DFT results

Formula & Symmetry & System & Theory & Remark & Result \\
\hline
ZrVS₄ & P3̄m1, #164 & - & DFT (LDA) & - & magnetic moment 0.17 Bohr magnetons per atom \\
tetragonal PbTiO3 & P4mm & +2% biaxial strain in the (110) plane & DFT-PBE & doubtful: it relaxed to a cell whose proportions differ from the given one's by over 8% & electron effective mass m* 1.02 m_e \\